Calculated properties

According to MACE-MPA-0 (machine-learned potential), Ti4Zn [I4/mmm] (remark: without LO-TO splitting) has a highest optical phonon frequency at Γ of 249 cm⁻¹. At the PBEsol level, Sn4Ge7Si [P3m1] shows a frequency of the lowest Γ-point optical mode (negative values denote imaginary frequencies) of 26.47 cm⁻¹.